Calculated properties

crystal  space group  system  functional  remark  relative change in volume per atom [%]
Cr1 Mo3 N4  P-6m2  Mn(Mo) (site 2 of 2), 1 out of 12  DFT-PBE  doubtful  -0.722
double perovskite cesium silver indium bromide  Fm-3m  Se(Br), 16.7% Se doping  DFT-PBEsol  doubtful  -1.023
Ge4SSe3  Pm  Sb substituting for Ge (site 1 of 4), 6.25% Sb  rev-vdW-DF2  doubtful  -0.594
α-quartz silica  P3₂21  F(O), 1 out of 18  DFT-r2SCAN  -  5.593
NbVMoO8  Cm  F substituting for O (site 5 of 8), 6.25% F  DFT-r2SCAN  -  0.425
ordered In₀.₂₅Ga₀.₇₅N  P3m1  Mn(Ga) (site 2 of 3), 16.7% Mn doping  DFT-PBEsol  doubtful  -0.221
cubic perovskite cesium cadmium fluoride  Pm-3m  Al(Cd), 1 out of 7  DFT-PBEsol  doubtful  -1.459
B20 manganese monosilicide  P2₁3  Zn(Si), 25% Zn doping  DFT-PBEsol  doubtful  3.656
N3 Ti1 Zr2  P-3m1  F(N) (next to 3 Ti and 3 Zr), 16.7% F doping  DFT-PBEsol  doubtful  14.74
ordered Na₀.₈Li₀.₂F  R-3m  Hg(Na) (site 1 of 2), 1 out of 12  DFT-PBEsol  doubtful  3.940
CuGaI4  I-4  Cd substituting for Cu, 1 in 5  DFT-PBEsol  doubtful  0.542
α-Sn  Fd-3m  As substituting for Sn, 1 in 32  DFT-r2SCAN  doubtful: two programs disagree under PBEsol  -0.378
umangite (Cu₃Se₂)  -  P(Se), 25% P doping  DFT-PBEsol  doubtful  -2.953
Cr1 Mo1 N4 W2  P-3m1  Ni(Cr), 1 out of 4  DFT-r2SCAN  doubtful  1.865
Si5 Sn1  P3m1  Ga(Si) (site 2 of 5), 20% Ga doping  DFT-r2SCAN  doubtful  2.502
Ba2 Cu1 H6  Cmce  O(H) (site 3 of 3), 8.33% O doping  DFT-PBEsol  doubtful  1.414
H3 Li2 Rb1  P-3m1  Mg(Li), 1 out of 8  DFT-r2SCAN  doubtful  0.245
ordered In₀.₆Ga₀.₄P₀.₄As₀.₆  R3m  Si(As) (site 3 of 3), 16.7% Si doping  DFT-r2SCAN  doubtful: two programs disagree under PBEsol  -0.386
FeSi-type AuBe  -  In(Au), 25% In doping  DFT-PBEsol  doubtful  5.306
Cu2 O2 Sr1  I4₁/amd  N(O), 25% N doping  DFT-PBE  doubtful  1.168
Cd1 Na1 O2  R-3m  Mn(Cd), 25% Mn doping  DFT-PBEsol  doubtful  -5.620
Cu1 Mg6 Sn1  Amm2  In(Mg) (site 1 of 4), 16.7% In doping  DFT-PBE  doubtful  1.639
MnCoSn2  Fm-3m  Pb substituting for Sn, 25% Pb  DFT-PBEsol  not the ground state; doubtful  6.727
Ga5 Ge1 Sn2  P3m1  As(Ga) (next to 7 Ga), 20% As doping  DFT-PBEsol  doubtful  0.025